Computed values

According to r2SCAN+rVV10, monoclinic ZrSeS (P21/m, no. 11) has an effective mass of holes in the c direction of 0.31 m₀, a m*h,b of 2.1 m₀ and an effective hole mass parallel to a of 2.4 m₀.
At the r2SCAN+rVV10 level, tetragonal ordered Sn0.5Ge0.5Se2 (P-42c, no. 112) shows a mh (∥ ab) of 1.8 m₀ and an effective mass of holes in the c direction of 0.73 m₀.